NaLaC2O6 (space group Pmc21), substitutional Ba impurity at the La site, substituted fraction x = 1/4 by DD-r²SCANH → calculated largest gap near E$_F$ 6.346 eV, calculated electronic gap between occupied and empty levels 1.546 eV, net magnetic moment of the simulation cell (spin only) 1 μB, largest local spin magnetic moment μ$_{spin}$ 0.277 μB
Zn$_7$CdS$_6$Se$_2$ (space group P3m1), neutral Zn monovacancy (VZn) (site 4 of 7), 48-atom cell by hybrid DFT (HSE06) → calculated largest gap near E$_F$ 2.072 eV, calculated electronic gap between occupied and empty levels 0.000 eV
NbScMg$_2$O$_6$ (space group R3) by DD-r²SCANH → calculated largest gap near E$_F$ 6.507 eV, calculated electronic gap between occupied and empty levels 6.507 eV
K2NiF4-type SnBa$_2$O$_4$, Ti-for-Sn substitution (TiSn), 1 in 5 by r²SCAN+D3(BJ) → calculated largest gap near E$_F$ 3.739 eV, calculated electronic gap between occupied and empty levels 3.739 eV
wurtz-stannite ZnCu$_2$SiS$_4$, Sb-for-Si substitution (SbSi), 1 in 4 by HSE03 → calculated largest gap near E$_F$ 1.066 eV, calculated electronic gap between occupied and empty levels 0.493 eV, net magnetic moment of the simulation cell (spin only) 1 μB, largest local spin magnetic moment μ$_{spin}$ 0.155 μB; vs measured: undoped ZnCu2SiS4 (orthorhombic, wurtzite-derived, Pmn21): band gap 3.04 eV
Al$_2$GaSc$_2$N$_5$ (space group R3m), neutral Sc monovacancy (VSc) (site 2 of 2), 40-atom cell by HSEsol → calculated largest gap near E$_F$ 1.690 eV, calculated electronic gap between occupied and empty levels 0.000 eV
SnGeO$_4$ (space group Pmmm), Pb-for-Sn substitution (PbSn) (site 2 of 2), 1 in 6 by hybrid DFT (HSE06) → calculated largest gap near E$_F$ 2.332 eV, calculated electronic gap between occupied and empty levels 2.332 eV
Al$_3$Ga$_4$P$_7$ (space group Imm2) by r²SCAN+D3(BJ)-ATM → calculated largest gap near E$_F$ 1.887 eV, calculated electronic gap between occupied and empty levels 1.887 eV
Ca5CoO6 (space group C2/m), neutral H interstitial, 36-atom cell by GW (G0W0@r²SCAN) (remark: doubtful) → calculated largest gap near E$_F$ 2.122 eV
K$_4$HClBr$_2$ (space group P2/m), Se-for-Cl substitution (SeCl), 1 in 4 by HISS → calculated largest gap near E$_F$ 3.380 eV, calculated electronic gap between occupied and empty levels 1.735 eV, net magnetic moment of the simulation cell (spin only) 1 μB
CaYAgS3 (space group P21/m), neutral Ag vacancy, 24-atom cell by mBEEF → calculated largest gap near E$_F$ 2.008 eV, calculated electronic gap between occupied and empty levels 0.000 eV
CaAl2O4 (space group P21/m), Nb substituting for Al (site 2 of 2), 1 in 8 by DD-r²SCANH (remark: doubtful) → calculated largest gap near E$_F$ 3.979 eV